DFT (r2SCAN) gives MgCrRhS4(001) surface [Imma, No. 74] (remark: may be polar) a specific surface energy of 1.02 J m-2.
DFT (r2SCAN) predicts that the (011) surface of Sr2AgHgCdV3O12 [Ibca] (remark: may be polar) has a specific surface energy of 0.84 J m-2.